Simulation summary

c-BAs, S at the As position, neutral, 1 unpaired electron
functional: hybrid DFT (HSE06)
remark: from a small supercell, whose images affect the defect strongly; the force constants are rough
stretching force constant between S and B (the 3 nearest B): 6.6 eV/Å²
stretching force constant between S and B (the 4th nearest B): 0.3 eV/Å²